| Crystal | Space group | System | Method | Density of states within about 0.2 eV of the Fermi energy [states/eV per atom] | Largest local magnetic moment (spin contribution) [μB] | Maximum absolute site-resolved orbital moment m_orb [μB] |
|---|---|---|---|---|---|---|
| CrCe3N | Pm-3m | in the unit cell of Ce3AlN | PBEsol+SOC | 2.533 | 3.394 | 0.212 |